DFT results

[r2SCAN+rVV10] Pd7Se2 (001) (P21/c)/Cu3TaSe4 (100) (P-43m) junction: shortest distance across = 2.41 Å, interface dipole = -0.317 eV
[r2SCAN+rVV10] HfTe2 (0001) (P-3m1)/CaAgAs (0001) (P-62m) junction: shortest distance across = 3.16 Å, interface dipole = 2.32 eV
[r2SCAN+rVV10] Ag (100) (Fm-3m)/BaSiO3 (001) (P212121) junction: shortest distance across = 2.44 Å, interface dipole = 1.73 eV
[r2SCAN+rVV10] Pb (100) (Fm-3m)/AgAlSe2 (101) (I-42d) junction: shortest distance across = 2.89 Å, interface dipole = -0.907 eV